Calculated properties

## 4H-SiC (P63mc), Na on Si's site, 4H polytype, quasi-cubic (k) Si site, charge -3, no free-carrier scattering, 1e20 defects/cm³, averaged over directions
r2SCAN + T-matrix and Boltzmann transport results
remark: this method missed its lab check on dopants that give free carriers
lattice thermal conductivity at 300 K with defect scattering from the mass difference only: 418 W m⁻¹ K⁻¹